First-principles data

r²SCAN+rVV10 predicts that CaGaAlSe₄ (space group P4/nbm) has a bulk over shear modulus of 1.73, a longitudinal sound speed of 4.03 km/s, a transverse sound speed of 2.30 km/s, a mean sound speed of 2.56 km/s, a Debye temperature of 261 K and a minimum lattice thermal conductivity of 0.57 W/(m K).
r²SCAN+U gives cubic Cr₃B₇O₁₃Cl boracite a bulk over shear modulus of 1.67, a longitudinal sound speed of 9.31 km/s, a transverse sound speed of 5.37 km/s, a mean sound speed of 5.97 km/s, a Debye temperature of 846 K and a minimum lattice thermal conductivity of 2.5 W/(m K).
r2SCAN predicts that VNi (space group P4/mmm) (remark: metallic, and in good metals electrons carry most of the heat) has a bulk over shear modulus of 2.45, a longitudinal sound speed of 6.65 km/s, a transverse sound speed of 3.42 km/s, a mean sound speed of 3.83 km/s, a Debye temperature of 504 K and a minimum lattice thermal conductivity of 1.5 W/(m K).
r2SCAN predicts that TiPd₄Au₄ (space group I4/mmm) (remark: metallic, and in good metals electrons carry most of the heat) has a bulk over shear modulus of 3.30, a longitudinal sound speed of 4.06 km/s, a transverse sound speed of 1.88 km/s, a mean sound speed of 2.12 km/s, a Debye temperature of 251 K and a minimum lattice thermal conductivity of 0.69 W/(m K).